Computed values

Na5Au12 (I-4m2) by r²SCAN -> ΔHf -0.32 eV/atom